Computed values

crystal  space group  theory  result
Ac2CeO4F2  P-3m1  hybrid DFT (HSE06)  calculated band gap 3.5 eV
Nb4BaO6  P4/mmm  r2SCAN+rVV10  net magnetic moment 0.0 μB/atom